* FeRh2Pt3 [Cm], lattice fixed to that of FeCo2Pt3: PBEsol+DMFT largest paramagnetic-state d-shell local moment at long times 2.148 μ_B, maximum equal-time d-shell moment 2.576 μ_B